TaScSi2O8 (I-4m2, no. 119)
functional: r2SCAN
elastic shear modulus: 117 GPa
Young's modulus (Y): 301 GPa
Poisson ratio: 0.29
ρ_calc: 5.48 g/cm^3
hydrostatic bulk modulus: 236 GPa
universal anisotropic index: 0.78

SrTeO3·H2O (P21/c)
functional: r²SCAN+rVV10
elastic shear modulus: 16.5 GPa
Young's modulus (Y): 43.9 GPa
Poisson ratio: 0.33
ρ_calc: 4.33 g/cm^3
hydrostatic bulk modulus: 41.6 GPa
universal anisotropic index: 2.2